Calculated properties

## RbCsAgAu3P2 in Cm
HISS+SOC results
remark: doubtful: it includes the strain energy of another functional's geometry
energy of mixing from RbCsAu4P2 and RbCsAg4P2 in the I-4m2 structure: -4.553 meV/atom